V_O with added N near the a-SiO2/a-InGaZnO4 interface, depth in a-InGaZnO4 = 6.4 Å, relative to interface 1 by TASK (remark: one site in one model; a metastable level in HSE06; the glass itself may hold the carrier; the defect moves or rebonds away from this site; includes a wider rearrangement of the stack; an unsure charge correction; the same calculation in HSE06 missed its lab check) → E_t − E_v (+4/+3), a-InGaZnO4 2.19 eV
interstitial O near the interface of amorphous Al2O3 on amorphous InGaZnO4, 3.0 Å into the amorphous InGaZnO4 from interface 2, bonded to 1 In + 1 O + 1 Zn at charge 0, bonded to 1 Al + 2 In + 1 Zn at charge -2 by HISS (remark: one site in one model; a metastable level in HSE06; the glass itself may hold the carrier; not converged with the cell's size; its depth differs with its charge; the same calculation in HSE06 missed its lab check) → E_t − E_v (0/-1), a-InGaZnO4 2.57 eV